SrPt2GaAl (space group I-4m2, no. 119); PBEsol; density of electronic states g(E) within roughly 0.2 eV on either side of the Fermi level: 0.463 states/eV per atom; G_VRH: 27.19 GPa; E_VRH: 74.99 GPa; elastic stiffness constant C11: 125.2 GPa; elastic stiffness constant C12: 83.61 GPa; elastic stiffness constant C13: 93.50 GPa
La2AlSi(010) surface (space group Pmc2_1, no. 26), 12.1 Å film; rev-vdW-DF2; density of electronic states g(E) within roughly 0.2 eV on either side of the Fermi level: 1.171 states/eV per atom
CoGa2Al6(10-10) surface (space group P-62m, no. 189), 5.9 Å film; r²SCAN; density of electronic states g(E) within roughly 0.2 eV on either side of the Fermi level: 0.455 states/eV per atom
Nb4W5(100) surface (space group I4/mmm, no. 139), 19.2 Å film; HSE06; density of electronic states g(E) within roughly 0.2 eV on either side of the Fermi level: 0.526 states/eV per atom